DFT results

[DFT (r2SCAN)] the (10-12)[1-210] symmetric tilt grain boundary in hcp Hf (remark: this method missed its lab check): GB energy = 0.455 J/m^2, areal excess volume = -0.03 Å
[r²SCAN+rVV10] Si(100)-(2×1), with one F on each dimer atom, etch step (*Si)SiF3 + F2(g) → *SiF + SiF4(g) (F2 breaking the last Si-Si back bond; once the site has reacted with 2 F2), 1.18 nm² cell: ΔE_ZPE for the reaction, from isolated reactants to isolated products = 0.06 eV
[r²SCAN with semicore states] a-InGaZnO4 (cooling rate 270 K/ps), 24 In atoms, pristine, quenched model 1 (remark: such values missed their lab check, which had only other elements; a learned potential made the glass): average absolute nuclear quadrupole coupling constant C_Q of ¹¹⁵In across all sites = 216 MHz, mean absolute value of C_Q (e²qQ/h) for ¹¹⁵In in the 11 InO5 polyhedra = 224 MHz, mean absolute value of C_Q (e²qQ/h) for ¹¹⁵In in the 12 InO6 polyhedra = 209 MHz
[optB88-vdW//rev-vdW-DF2] Al-terminated γ-TiAl(110) slab with an adsorbed chlorine atom (remark: the same calculation in rev-vdW-DF2 missed its lab check): E_ads (negative if bound) = -3.61 eV, formation energy ΔE_f with respect to gaseous HCl and H2 = -1.41 eV
[rev-vdW-DF2] ruthenium adatom on a free-standing trigonal-prismatic (2H) WSe2 monolayer (remark: the same atoms are lower as another defect; not checked against measurements): E_f (q = 0) vs. hcp Ru = 4.63 eV
[ωB97M-V//ωB97X-D3(BJ)] reaction SiH3OO⁺(g) → SiH3O(g) + O⁺(g), parent molecule: silylperoxyl radical (remark: not checked against measurements; unsure, as CCSD(T) disagrees; the ion is at best metastable): ΔE_diss(0 K) = 7.04 eV
[DFT (r2SCAN)] Ge (Fd-3m), in tension along [110], other stresses relaxed (remark: this method missed its lab check): ideal tensile strength σ_ideal at the first Cauchy stress maximum = 13.4 GPa, normalised ideal strength σ_id/E = 0.099
[HSE06 on r²SCAN geometries] amorphous indium gallium zinc oxide with an atomic ratio of In:Ga:Zn = 2:1:1, O atom (bonded to 3 In and 1 Ga at 2.06 to 2.28 Å), pristine, quenched model 1 (remark: such values missed their lab check; a learned potential made the glass): C_Q (e²qQ/h) of ¹⁷O = -1.97 MHz
[a mean-field microkinetic model on r²SCAN+rVV10//rev-vdW-DF2 (worse than guessing on published processes)] thermal ALD of molybdenum films on Mo(110) by sequential exposures to Mo(N(CH3)2)4 and (CH3)3CNH2, doses: 10 Pa for 2 s then 100 Pa for 10 s, with 5 s purges (remark: this model missed its lab check; the model has no sink for the precursor's carbon, so any that stays limits growth; saturation is unsure, as dense layers rebuild the surface; no growth of Mo, with solid C favoured; that may be false, as this functional puts deposition too far uphill; not yet steady): net areal density of Mo atoms added per cycle at 200 °C = 0.00 atoms/nm²
[RPBE on rescaled r²SCAN geometries] Ta2N (P-31m), O trapped at a vacancy of N, the lowest of the inequivalent N sites, O next to 6 Ta, including the vacancy's formation, O taken from O2 gas, removed N referred to the pure element (remark: not checked against measurements): solution energy E_sol excluding zero-point energy = -0.25 eV, solution energy with zero-point vibrational energy (ZPVE) evaluated at the r2SCAN level = -0.21 eV
[DFT (r2SCAN)] amorphous ternary oxide containing indium and zinc in a mole ratio of 1 to 1, O atom (bonded to 2 In and 2 Zn; 2.39 Å from the defect) at an O vacancy holding one H (charge +1; as H on metal; the missing O was bonded to 3 In and 1 Zn; nearest metals In at 2.0 Å, In at 2.3 Å, In at 2.5 Å, Zn at 2.6 Å and Zn at 2.6 Å) (remark: such values missed their lab check; a learned potential made the glass): C_Q (e²qQ/h) of ¹⁷O = 1.21 MHz, η (EFG) = 0.67
[PBE0-D3(BJ)/SMD//B3LYP-D4] Ge–H cleavage of GeH(GeH3)2-H by OH⁻ (germanium cluster model, aqueous), adduct-free direct alternative to the lowest reaction path identified, at 1 M etchant with 3 more explicit waters (remark: this method missed its lab check; ωB97M-V's barriers for Ge and SiGe are far above those from measured etch rates): free energy of activation ΔG_act (25 °C, max. rise from reactants or any prior minimum) = 130.8 kJ/mol
[r²SCAN+rVV10//rev-vdW-DF2] CH3C(CH2)CH3 transfer from adsorbed Ti(CH3C(CH2)CH3)(CH3)Cl2 to the Al-terminated Al3Ti(110) surface to leave adsorbed Ti(CH3)Cl2 (remark: the same calculation in rev-vdW-DF2 missed its lab check; the saddle is mainly another motion than the bond's breaking): E_TS − E_IS, with the adsorbed reactant as initial state = 0.72 eV
[r²SCAN+rVV10] substrate-free HfO2 film 8 cation layers thick, cut parallel to the (100) plane of the tetragonal P42/nmc crystal, 3.6 × 3.6 × 5.2 Å cell setting, +3% equibiaxial strain, adsorbate-free (remark: not checked against measurements; the film left that phase as it relaxed, and what it became depends on the search): mean interplanar spacing of cation planes 1 and 2 over both film surfaces, indexed from each surface inwards = 1.064 Å, mean interplanar spacing of cation planes 2 and 3 over both film surfaces, indexed from each surface inwards = 2.498 Å, mean interplanar spacing of cation planes 3 and 4 over both film surfaces, indexed from each surface inwards = 1.196 Å, mean interplanar spacing of cation planes 4 and 5 over both film surfaces, indexed from each surface inwards = 2.409 Å
[DFT (r2SCAN)] iridium (Ir) (Fm-3m), stretched along [100] with all other stress components relaxed to a constant 2 GPa hydrostatic tension, stress and strain in excess of their hydrostatic values (remark: not checked against measurements; in r2SCAN an instability sets in before the peak): ideal tensile strength σ_ideal at the first Cauchy stress maximum = 50.1 GPa, nominal tensile strain at the stress maximum = 22.5 %
[DFT (PBEsol)] aluminum (Al) (Fm-3m), substitutional Mn on the Al site at the 1/2⟨110⟩ edge dislocation, 1/2⟨110⟩(111) slip system, dislocation line along ⟨112⟩, one defect every 9.8 Å along the dislocation (remark: the same calculation in r2SCAN missed its lab check): binding energy to the dislocation (positive = attractive) = 0.19 eV